Simulation summary

- NbWPt$_{2}$ (space group Pmmm, orthorhombic): PBEsol lowest Γ-point phonon frequency excluding acoustic modes (imaginary reported as negative) 102.1 cm^-1, dimensionless electron–phonon coupling λ$_{el}$-ph 0.610, conduction-electron mean free path at 300 K 5.857 nm
- ordered ScSe$_{0.5}$Te$_{0.5}$ (space group R$\bar{3}$m, rhombohedral): HISS lowest Γ-point phonon frequency excluding acoustic modes (imaginary reported as negative) 118.2 cm^-1
- Ta$_{3}$V$_{2}$CN$_{4}$ (space group P3m1, trigonal): SevenNet-l3i5 (machine-learned potential) lowest Γ-point phonon frequency excluding acoustic modes (imaginary reported as negative) 27.11 cm^-1
- PbCdSn$_{2}$Sb$_{4}$ (space group I$\bar{4}$, tetragonal): PET-OMat-S (machine-learned potential) lowest Γ-point phonon frequency excluding acoustic modes (imaginary reported as negative) 19.70 cm^-1
- B2 CoGa, +2% equibiaxial strain in (111): MACE-MPA-0 (machine-learned potential) lowest Γ-point phonon frequency excluding acoustic modes (imaginary reported as negative) 178.0 cm^-1
- Nb$_{3}$Mo$_{5}$ (space group Amm2, orthorhombic): PBEsol lowest Γ-point phonon frequency excluding acoustic modes (imaginary reported as negative) 146.2 cm^-1, dimensionless electron–phonon coupling λ$_{el}$-ph 0.287, conduction-electron mean free path at 300 K 15.29 nm
- Ba$_{2}$Cu$_{3}$AgO$_{4}$ (space group C2/m, monoclinic), 1.5 GPa: PET-OMat-S (machine-learned potential) lowest Γ-point phonon frequency excluding acoustic modes (imaginary reported as negative) 31.26 cm^-1
- fluorite-type PtIn$_{2}$, -1.2% equibiaxial strain in (111): HSE06 lowest Γ-point phonon frequency excluding acoustic modes (imaginary reported as negative) 135.9 cm^-1
- MgSc$_{2}$Sn (space group P4/mmm, tetragonal): PET-OMat-S (machine-learned potential) lowest Γ-point phonon frequency excluding acoustic modes (imaginary reported as negative) 136.5 cm^-1
- chalcopyrite copper aluminum selenide (space group I$\bar{4}$2d, tetragonal), ε_[110] = +2.25%, uniaxial: HSE06 lowest Γ-point phonon frequency excluding acoustic modes (imaginary reported as negative) 61.54 cm^-1
- Lu$_{3}$YO (space group Pm$\bar{3}$m, cubic), 0.5 GPa: PBEsol lowest Γ-point phonon frequency excluding acoustic modes (imaginary reported as negative) 110.3 cm^-1
- Ca2Au4ZnGaIn2 (space group C222): r²SCAN lowest Γ-point phonon frequency excluding acoustic modes (imaginary reported as negative) 34.95 cm^-1
- SC16 gallium monoarsenide, +2.25% equibiaxial strain in (111): r²SCAN (remark: doubtful: differences from other cells or methods may come from unequal k-meshes, smearings or other settings) lowest Γ-point phonon frequency excluding acoustic modes (imaginary reported as negative) 70.08 cm^-1
- In3WTe2 (space group I4/mmm): r²SCAN lowest Γ-point phonon frequency excluding acoustic modes (imaginary reported as negative) -25.75 cm^-1
- Rb$_{2}$NaZnF$_{6}$ (space group Fm$\bar{3}$m, cubic): PET-MAD-S 1.6 (machine-learned potential) lowest Γ-point phonon frequency excluding acoustic modes (imaginary reported as negative) 90.34 cm^-1
- ZrCuGaAl (space group Pmmm, orthorhombic): HSE06 lowest Γ-point phonon frequency excluding acoustic modes (imaginary reported as negative) 98.08 cm^-1
- BiSbOS$_{2}$ (space group P4/nmm, tetragonal): MACE-MPA-0+D3(BJ) (machine-learned potential) lowest Γ-point phonon frequency excluding acoustic modes (imaginary reported as negative) -61.85 cm^-1
- RbKTe$_{5}$ (space group Cm, monoclinic): r²SCAN lowest Γ-point phonon frequency excluding acoustic modes (imaginary reported as negative) 46.30 cm^-1
- In2Ga4AlP7 (space group Imm2), +2% uniaxial strain along [100], other dimensions held: r²SCAN lowest Γ-point phonon frequency excluding acoustic modes (imaginary reported as negative) 54.00 cm^-1, orientationally averaged electronic relative permittivity ε$_{r}$,∞ 9.303, long-wavelength index of refraction (isotropic average) 3.050
- Ru$_{3}$IrNi$_{2}$ (space group P3m1, trigonal): PET-OMat-S (machine-learned potential) lowest Γ-point phonon frequency excluding acoustic modes (imaginary reported as negative) 73.09 cm^-1
- HfS (hafnium monosulfide) (space group I4$_{1}$md, tetragonal), in the TiS lattice: HSE06 lowest Γ-point phonon frequency excluding acoustic modes (imaginary reported as negative) 157.2 cm^-1
- TiAgCu$_{4}$ (space group F$\bar{4}$3m, cubic), shear strain of +3% between the [001] and [110] directions: r²SCAN lowest Γ-point phonon frequency excluding acoustic modes (imaginary reported as negative) 94.85 cm^-1
- BaBi (space group P$\bar{6}$m2, hexagonal): r²SCAN lowest Γ-point phonon frequency excluding acoustic modes (imaginary reported as negative) 57.23 cm^-1
- Sn$_{3}$Si$_{5}$GeC$_{3}$ (space group Cm, monoclinic), +1.5% equibiaxial strain in (001): PBEsol lowest Γ-point phonon frequency excluding acoustic modes (imaginary reported as negative) 95.03 cm^-1